DFT results

Calculations on a V_S–2H complex near the a-HfO<sub>2</sub>/monolayer WS<sub>2</sub> interface (1.5 Å from interface 1, on the WS<sub>2</sub> monolayer side) with TASK (remark: one site in one model; the passivant doesn't stay bonded at the defect; its depth differs with its charge; the same calculation in HSE06 missed its lab check) yield a Fermi level at the +2/+1 charge-state crossover, relative to the monolayer WS<sub>2</sub> VBM of 1.28 eV and a Fermi level at the +1/0 charge-state crossover, relative to the monolayer WS<sub>2</sub> VBM of 1.45 eV.